{"formula": "theta-Al2O3", "sg": "C2/m", "case": "vacancy of Al, charge -1, spin 1, on the Al site with 4 O at a mean 1.77 Å, about C2h symmetry, nucleus: Al with 4 O at 1.75 to 1.80 Å, 4.33 Å from the atom with the most spin, mean of 4 alike", "xc": "PBEsol on HSE06 geometries", "²⁷Al quadrupolar coupling constant [MHz]": 5.49, "atomic spin population (Voronoi partitioning) [electrons]": 0.001}